DFT-r2SCAN gives Fe14VGe in Cmmm an enthalpy of formation of -0.05 eV atom⁻¹. DFT-r2SCAN gives Ca7GaTa32O88 in P1 an enthalpy of formation of -3.17 eV atom⁻¹. DFT-r2SCAN predicts that La4N3F in Cmmm has an enthalpy of formation of -1.94 eV atom⁻¹. DFT-r2SCAN predicts that Al2GaInO6 in Cm has an enthalpy of formation of -2.58 eV atom⁻¹. DFT-r2SCAN gives Fe3Ge2 in R-3m an enthalpy of formation of -0.04 eV atom⁻¹. r2SCAN+rVV10 gives Ta2LaSrO3N3 in P1 an enthalpy of formation of -2.49 eV atom⁻¹. r2SCAN+rVV10 predicts that Y4IrTe3 in Cmmm has an enthalpy of formation of -1.40 eV atom⁻¹. DFT-r2SCAN gives NiTiMg in P4/nmm an enthalpy of formation of -0.23 eV atom⁻¹. DFT-r2SCAN gives CaRhBi in Pnma (no spin) an enthalpy of formation of -0.65 eV atom⁻¹. r2SCAN+rVV10 predicts that Ba2Hg5Sn3 in Ibam has an enthalpy of formation of -0.48 eV atom⁻¹. r2SCANh predicts that La12Sb3PO28 in C2/m has an enthalpy of formation of -3.19 eV atom⁻¹. r2SCAN+rVV10 predicts that GdKRb2I6 in C2 has an enthalpy of formation of -1.64 eV atom⁻¹. DFT-r2SCAN gives Ti5Si3C in P63/mcm an enthalpy of formation of -0.87 eV atom⁻¹. r2SCAN+rVV10 predicts that BaTl8 in I4/mmm has an enthalpy of formation of -0.17 eV atom⁻¹. DFT-r2SCAN predicts that Cu2Ag3Al in P-62m has an enthalpy of formation of 0.03 eV atom⁻¹. DFT-r2SCAN predicts that hcp Sc in P63/mmc has an enthalpy of formation of 0.00 eV atom⁻¹. DFT-HSE06 gives ScNaP2S6 in P-31c an enthalpy of formation of -0.97 eV atom⁻¹. DFT-r2SCAN predicts that W4Nb4Ta in I4/mmm has an enthalpy of formation of -0.06 eV atom⁻¹. r2SCAN+rVV10 gives AgTeO3 in P21/m an enthalpy of formation of -0.85 eV atom⁻¹. DFT-r2SCAN gives Zn17Ce2 in R-3m an enthalpy of formation of -0.28 eV atom⁻¹. DFT-r2SCAN gives ReFeMn2O6 in P21/c an enthalpy of formation of -1.75 eV atom⁻¹. DFT-r2SCAN predicts that BaSi6ON8 in Imm2 has an enthalpy of formation of -1.54 eV atom⁻¹. r2SCAN+rVV10 predicts that RuSi4P4 in P1 has an enthalpy of formation of -0.41 eV atom⁻¹. r2SCAN+U gives V3ErO9 in C2/c an enthalpy of formation of -2.70 eV atom⁻¹.